Simulation summary

4H-silicon carbide in P63mc, titanium at an interstitial site, 4H polytype, charge +2, spin 1, about C3v symmetry, nucleus: C with 4 Si at 1.88 to 1.89 Å, 4.81 Å from the atom with the most spin, mean of 6 alike; PBEsol on HSE06 geometries; ¹³C isotropic hyperfine parameter a_iso 3.53 MHz; axial component b of the carbon-13 hyperfine tensor (A∥ = a + 2b) 0.29 MHz; Voronoi atomic spin population ρ 0.007 electrons